Calculated properties

Formula; Space group; Case; Method; Electron affinity [eV]
HfTiO4; Pmn21; (100) surface, 5.8 Å film; PBE; 3.58